Q: What does HSE06 on r2SCAN+rVV10 geometries give for La in place of Zr paired with a vacancy of O at the 180° domain wall on (100) in polar orthorhombic (Pca21) ZrO2 (with the tetragonal pattern reversed and the polar layers in register, charge +1, defect at (0, 0, 0) and (0.25, -0.25, -0.25) of the non-polar parent's cell, 3-fold O site, one defect per 51 Å² of wall, wall moving with oxygen crossing the cation plane) (remark: not checked against measurements; the wall slides freely from some places; uncorrected for its images' field, which can attract the wall)?
A: The overall barrier to wall passage through the defect, lower-barrier direction is 1.072 eV and the Ea for domain-wall motion past the defect (overall, hard direction) is 1.289 eV.

Q: What does a collision-limit estimate on CCSD(T)//PBE0-D3(BJ) give for the gas-phase reaction GaMeCl2 → GaCl2 + Me (remark: not checked against measurements)?
A: The maximum possible log10 k∞ at 200 °C, k∞ in s⁻¹ is -17.5, the maximum possible log10 k∞ at 300 °C, k∞ in s⁻¹ is -11.3 and the maximum possible log10 k∞ at 400 °C, k∞ in s⁻¹ is -7.0.

Task: estimate the r2SCAN-D4//ωB97X-D3(BJ) result for gaseous HfCl⁻ (triplet, anion of: hafnium monochloride) (remark: the singlet is spin-contaminated, so the true gap is probably about twice this).
Answer: singlet–triplet electronic energy gap (ES − ET) 0.11 eV

Task: estimate the transition-state theory on rev-vdW-DF2//r2SCAN+rVV10 result for the reaction Si4H10(g) → Si2H5* + Si2H5* (dissociative adsorption) at the two atoms of one dimer (bare Si and bare Si) on H/Si(001)-(2×1), H-covered everywhere but the reaction site (in-plane supercell area 2.36 nm²) (remark: r2SCAN+rVV10 missed its lab check on barriers; a lower path may exist).
Answer: base-10 logarithm of the rate constant (s⁻¹) at 800 °C, with the adsorbed state as the initial state 9.5 and base-10 logarithm of the rate constant (s⁻¹) at 1000 °C, with the adsorbed state as the initial state 10.2

Q: What does DD-PBE0 on HSE06 geometries give for As on Al's site in wurtzite AlN [P63mc] (charge +1, spin 1/2, about Cs symmetry, nucleus: Al with 4 N at 1.88 to 1.90 Å, 7.71 Å from the atom with the most spin, mean of 2 alike) (remark: this charge is never the stable one; rough, as it's sensitive to the k-mesh; the isotropic part lacks core polarization)?
A: The ²⁷Al Fermi contact coupling A_iso is 5.83 MHz and the ²⁷Al anisotropic hyperfine constant b (A∥ = a + 2b) is 0.28 MHz.

Q: What does r2SCAN-D4/SMD//B3LYP-D4 give for the aqueous cleavage of the Si-N bond of SiF3-NH2 (a cluster model of silicon nitride) by HF2⁻ (3 further explicit waters, etchant at 1 mol/L, associative path) (remark: this method missed its lab check)?
A: The free energy of the pre-reaction complex with respect to the isolated reactants at 25 °C is 23.1 kJ mol⁻¹, the relative Gibbs energy of intermediate 1 (adduct, 25 °C, separated reactants = 0) is -26.6 kJ mol⁻¹, the relative Gibbs energy of TS2 (2 H transfers, 25 °C, separated reactants = 0) is -23.9 kJ mol⁻¹, the ΔG(IM2) relative to isolated reactants (adduct, T = 25 °C) is -50.3 kJ mol⁻¹, the ΔG‡ for Si-O bond formation via TS3 measured from the separated reactants at 25 °C is -40.2 kJ mol⁻¹ and the relative free energy ΔG of the adduct INT3 at 25 °C with the separated reactants as reference is -87.1 kJ mol⁻¹.

Task: estimate the PBEsol on HSE06 geometries result for the H_{i}-v_{Si} complex in 4H-silicon carbide (4H polytype, charge -1, spin 1, on the hexagonal site of Si, about C3v symmetry, nucleus: Si with 4 C at 1.88 to 1.89 Å, 4.65 Å from the atom with the most spin, mean of 3 alike).
Answer: local spin population from Voronoi analysis 0.004 electrons

Task: estimate the r2SCAN meta-GGA result for the Cl–vacancy complex in tantalum metal [No. 229] (Cl in 5-fold Ta coordination).
Answer: ħω_min of the three Cl normal modes (frozen host) 27 meV, Cl LVM energy (middle of 3 modes, fixed host) 29 meV and highest Cl vibrational frequency ħω in the rigid-lattice approximation 29 meV

Q: What does rev-vdW-DF2 give for adsorbed ScI3 on Sc–Si-terminated ScSi(010) (lattice constants ordered c < a < b) (remark: this method missed its lab check)?
A: The Ead (negative = bound) is -4.22 eV and the formation energy relative to Sc(s), HI(g) and H2(g) is -8.24 eV.

Task: estimate the r2SCAN meta-GGA result for a Zn atom (bonded to 4 O at 1.93 to 2.17 Å) in low-density amorphous InGaZnO4 (4.75 g/cm³) (quenched, defect-free, sample ID 1) (remark: such values missed their lab check; a learned potential made the glass).
Answer: C_Q(⁶⁷Zn) 48.1 MHz and asymmetry parameter of the nuclear quadrupole interaction 0.27

Task: estimate the r2SCAN-D4//ωB97X-D3(BJ) result for the dissociative (e,2e) ionization of gas-phase Mo(C2H4)(CO)3 to C2H4⁺ and neutral Mo(CO)3 (remark: not checked against measurements).
Answer: thermochemical threshold at 0 K 11.51 eV

Task: estimate the PBEsol ΔSCF on r2SCAN+rVV10 geometries result for a C atom (in C2H5Ga; bonded to 3 H and C) of reacted GaEt3 (split into C2H5Ga (on Ru) and 2 × C2H5 (on Ru)) on bare Ru(0001) slab (at a coverage of 0.99/nm²) (remark: its lab check passed, but had no case like this; other products may be lower; the hole is probably overscreened in this small cell; a charge-transfer final state, so the main line may lie higher).
Answer: Fermi-referenced C 1s XPS binding energy calibrated to a single measured peak 284.69 eV

Q: What does r2SCAN+rVV10 give for the reaction [C6H17N2Si]* + HfCl4 → Cl* + [C6H17N2Si]HfCl3* at a full inhibitor layer of bis(dimethylamino)dimethylsilane (bound by SiMe2(NMe2)2 → SiC6H17N2* + ½ H2; 2.0 per nm²) on Mo(110) (clean surface) (in-plane cell area 1.54 nm²) (remark: an unconfirmed saddle)?
A: The QTAIM charge of the reacting Mo atom at the transition state is 0.12 e, the QTAIM charge of the reacting N atom at the transition state is -1.45 e, the QTAIM charge of the reacting Hf atom at the transition state is 2.33 e and the QTAIM charge of the reacting Cl atom at the transition state is -0.74 e.

Q: What does r2SCAN meta-GGA give for near-interface V_O, a-Al2O3 on bixbyite In2O3(001) (0.1 angstroms inside the Al2O3 (amorphous) from interface 1) (remark: one site in one model; one charge is only metastable; includes a wider rearrangement of the stack; the same calculation in HSE06 missed its lab check)?
A: The +1/0 thermodynamic transition level with respect to the VBM of bixbyite In2O3 is 1.85 eV.

Task: estimate the r2SCAN+rVV10 result for Sb on Cd's site in wurtzite CdSe [P63mc].
Answer: net atomic charge of Sb from Bader analysis, defect charge state +2 1.10 e and net atomic charge of Sb from Bader analysis, defect charge state +1 1.03 e

Task: estimate the optB88-vdW//rev-vdW-DF2 result for the reaction H2O* + O* → 2 OH* on Si-terminated C49-TiSi2(021) (axes a < c < b) (remark: the same calculation in rev-vdW-DF2 missed its lab check).
Answer: Ea relative to separately adsorbed reactants 0.08 eV

Q: What does r2SCAN+rVV10 give for the etch step (*Ge)(*Si)GeCl2 + HCl(g) → (*Si)GeCl3 + *GeH (HCl breaking the Ge-Ge back bond; once the site has reacted with 1 Cl2) on (2×1)-reconstructed Si0.5Ge0.5(100) surface with each dimer atom terminated by one chlorine atom (at the Ge that starts bonded to Cl at 2.18, Cl at 2.27, Si at 2.44 and Ge at 2.52 Å, whose 2.52 Å bond breaks, 1.22 nm² cell) (remark: includes the strain of a crowded layer; one random arrangement of the alloy)?
A: The Ge-Cl distance at the transition state (a bond that the reaction forms) is 2.57 Å, the Ge-H distance at the transition state (a bond that the reaction forms) is 2.58 Å, the scissile Cl–H bond length in the transition structure is 1.31 Å, the TS bond distance of the Ge–Ge bond cleaved in the reaction is 3.62 Å and the lower bound on the magnitude of the TS imaginary frequency is 224 cm-1.

Task: estimate the r2SCAN+rVV10 on rescaled rev-vdW-DF2 geometries result for N in place of one Si atom 0.4 Å below the Si-terminated TaSi2(10-12) surface (N relaxes off the site) (remark: the same calculation in rev-vdW-DF2 missed its lab check on pure metals).
Answer: ΔE for host + NH3(g) → host with N in place of one Si + 3/2 H2(g) + Si(s) 1.09 eV and energy of segregation from the corresponding site 4.2 Å deep to this site (negative if favorable) -2.08 eV

Q: What does r2SCAN + one-dimensional multiphonon theory with HSE06 coupling give for Ir on Al's site in alpha-Al2O3 [R-3c] (net spin 1 μB at charge -3 and 0 μB at charge -4) (remark: one charge is never the lowest (negative U); an unsure charge correction; one vibration describes it poorly; the repulsion is overstated; such values missed their lab check badly, and real capture can be far faster)?
A: The direct multiphonon electron capture cross-section at 300 K, charge state -3 is 5.4e-19 cm².

Q: What does HSE06 on r2SCAN+rVV10 geometries give for an unsupported 4-cation-layer HfO2 (110) slab cleaved from the centrosymmetric orthorhombic Pbcn phase (bare slab, Miller indices for a 4.9 × 5.7 × 5.2 Å cell) (remark: not checked against measurements)?
A: The surface energy (mean of both faces) is 1.47 J/m2, the relative energy ΔE referenced to monoclinic P21/c bulk is 514.9 meV per cation, the ΔE_bulk of the parent phase relative to the m-phase (P21/c) is 65.5 meV per cation and the size of the vacuum-level shift from one face to the other is 0.00 eV.

Q: What does r2SCAN+rVV10 give for an isolated slab of 5 cation layers cleaved from bulk brookite TiO2 parallel to (001) (bare slab, Miller indices for a 9.2 × 5.4 × 5.1 Å cell) (remark: not checked against measurements; the k-mesh can miss a band edge)?
A: The electron affinity (EA) based on the bulk conduction band edge, averaged over the top and bottom surfaces is 4.76 eV.

Q: What does binary-encounter-Bethe (BEB) theory on Hartree-Fock orbitals with an ωB97M-V threshold give for gaseous Si(SiH3)F (name: fluoro(silyl)silicon) (remark: not checked against measurements)?
A: The total electron-impact ionization cross section at 70 eV is 8.58 Å², the total electron-impact ionization cross section at 100 eV is 8.12 Å², the total electron-impact ionization cross section at 200 eV is 6.23 Å², the total electron-impact ionization cross section at 500 eV is 3.59 Å² and the total electron-impact ionization cross section at 1000 eV is 2.16 Å².

Q: What does RPBE//rev-vdW-DF2 give for the reaction Rh(C2H4)2(Cp)* → Rh(cyclo[CCHCHCHCH])(C2H4)2* + H* on Rh(111) precovered with 5.1 H per nm² (slab cell with a surface area of 1.57 nm²) (remark: any barrier to entering the layer is left out)?
A: The apparent activation barrier, referenced to the gas-phase reactant is 0.86 eV.

Q: What does PBEsol + Boltzmann transport with electron-phonon scattering give for Cd1 Ti2 [No. 139] (remark: the same calculation in r2SCAN missed its lab check on Hall coefficients for a constant mean free path)?
A: The low-field ordinary Hall constant at 295 K for a field applied along the a direction (positive if hole-like) is 9.81 ×10⁻¹⁰ m³/C, the weak-field ordinary Hall constant at 295 K for a c-axis field (positive if hole-like) is 2.32 ×10⁻¹⁰ m³/C, the ordinary ⟨RH⟩ (295 K, B → 0, orientation average) is 7.31 ×10⁻¹⁰ m³/C and the Hall mobility μH limited by electron-phonon scattering (T = 295 K, from orientationally averaged quantities) is 20 cm²/(V s).